| formula | system | theory | ionization potential [eV] |
|---|---|---|---|
| MgSnCTe | (11-20) film, about 8 Å thick (on the ordered crystal's own axes), with Se for the outermost Te | GGA-PBE | 4.50 |